Computed values

Q: What does r2SCAN meta-GGA give for monoclinic Au₈Ba₂Bi₃Sb (gold barium bismuth antimonide) (space group Pm, No. 6)?
A: The theoretical band gap is 0.00 eV.

Task: estimate the HSE06 hybrid DFT result for rhombohedral Sc₄Ag₂HgAl intermetallic (space group R3̄m, No. 166).
Answer: theoretical band gap 0.00 eV

Task: estimate the r2SCAN meta-GGA result for triclinic Cr₄Al₁₁ intermetallic (space group P1̄, No. 2).
Answer: theoretical band gap 0.00 eV

Q: What does DFT-LDA give for hexagonal HfTaAl intermetallic (space group P6₃/mmc, No. 194)?
A: The theoretical band gap is 0.00 eV.

Q: What does HLE17 give for rhombohedral Sc₃Co₄Zn intermetallic (space group R3̄m, No. 166) (fixed Sc₃Rh₄Zn cell)?
A: The theoretical band gap is 0.00 eV.

Task: estimate the mTASK result for triclinic C₇H₇Cl₂CuN₇ (space group P1̄, No. 2) (1.5 GPa).
Answer: theoretical band gap 0.98 eV

Q: What does HSE06+D3(BJ) give for monoclinic C₃H₉ISn (space group P2₁/m, No. 11)?
A: The theoretical band gap is 5.00 eV.

Q: What does vdW-DF3-opt1 give for In5P2BiSb2 (space group R3m)?
A: The theoretical band gap is 0.00 eV.